First-principles data

the reaction BCl3* → BCl2* + Cl* on Mo(321) precovered with 23.4 B per nm², 1.11 nm² cell by optB88-vdW//rev-vdW-DF2 (remark: the same calculation in rev-vdW-DF2 missed its lab check on clean surfaces' barriers; the surface itself rearranges; the layer rearranges into a lower form than its reference; the layer has a lower arrangement that the search missed; the saddle has no imaginary mode on a rigid slab; counts from the reactant's rearranged layer) -> reverse reaction barrier with respect to separately adsorbed products 0.55 eV
SiCl4* → SiCl3* + Cl* on O-precovered, Si-terminated tetragonal MoSi2(112) (12.1 O/nm²), 1.24 nm² cell by optB88-vdW//rev-vdW-DF2 (remark: the same calculation in rev-vdW-DF2 missed its lab check on clean surfaces' barriers; the surface itself rearranges; the layer rearranges into a lower form than its reference; the layer has a lower arrangement that the search missed; may include a further rebuilding of the surface) -> reverse reaction barrier with respect to separately adsorbed products 1.87 eV
reaction of adsorbed H2 with adsorbed Cl to give adsorbed HCl and adsorbed H on Ru(0001) pre-covered with 6.9 Cl atoms per nm², 1.02 nm² cell by RPBE//rev-vdW-DF2 (remark: an adsorbed state may be short-lived) -> reverse reaction barrier with respect to separately adsorbed products 1.26 eV
NH decomposition (NH* → H* + N*) over F-modified Rh(111) with 13.9 F adatoms per nm², 1.01 nm² cell by r2SCAN+rVV10//rev-vdW-DF2 (remark: the same calculation in rev-vdW-DF2 missed its lab check on clean surfaces' barriers; an adsorbed atom has sunk below the surface; the slab's lower magnetic state isn't used) -> reverse reaction barrier with respect to separately adsorbed products 0.74 eV
reaction H2* + Cl* → HCl* + H* on Al-terminated θ-CuAl2(001) precovered with 9.6 Cl per nm², 1.46 nm² cell by RPBE//rev-vdW-DF2 (remark: the surface itself rearranges; the layer has a lower arrangement that the search missed; the barrier may be too high, as the path starts above the reactants' lowest state; may include a further rebuilding of the surface) -> reverse reaction barrier with respect to separately adsorbed products 1.22 eV
C2H2* → 2 CH* on Si-precovered Ir(111) (16.5 Si/nm²), 1.03 nm² cell by rev-vdW-DF2 (remark: this method missed its lab check on clean surfaces' barriers; the surface itself rearranges; the layer rearranges into a lower form than its reference; the layer has a lower arrangement that the search missed; the layer is metastable) -> reverse reaction barrier with respect to separately adsorbed products 3.17 eV